Computed values

AgZn<sub>2</sub>O(BO<sub>3</sub>) in #1 / r2SCAN+rVV10 / net moment 0.00 μB per atom
Ni9Ge4B2 in I-42m, (110) surface, no spin / r2SCAN / work function 4.92 eV
MnSb2O6 in P-31m / r2SCAN+U / free energy of adsorbed OH 1.08 eV / overpotential of oxygen evolution 0.76 V / free energy of the step from OH to O 1.99 eV / distance from 1.6 eV of the free energy of the step from OH to O 0.39 eV
ZrIr<sub>7</sub>N<sub>16</sub> (010) in #1 / r2SCAN / surface energy 1.37 J/m²
Sr8RhZr7O24 in P-1, (02-3) surface / r2SCAN / surface energy 1.37 J/m²
HfMoO4 in Cmmm / r2SCAN+rVV10 (remark: the magnetic order is undecided) / largest atomic moment 1.15 μB / magnetisation 0.33 T / lead of parallel spins over the best other order 2 meV per magnetic atom
Zr<sub>3</sub>Al<sub>3</sub>C<sub>5</sub> in #194 / r2SCAN / volume 12.2 Å³ per atom
Zr<sub>3</sub>SiN (131) in #63 / r2SCAN / surface energy 2.01 J/m²